Task: estimate the SCAN result for ScZnIn (F-43m, cubic) (type: ZrBeSi).
Answer: ΔE (ZrBeSi-type phase − this phase) -14 meV per atom

Q: What does SCAN give for ScAuGe (F-43m) (type: ZrBeSi)?
A: The ΔE (ZrBeSi-type phase − this phase) is 110 meV per atom.

Task: estimate the r2SCAN meta-GGA result for half-Heusler ScPdBi (F-43m).
Answer: ΔE (ZrBeSi-type phase − this phase) 273 meV per atom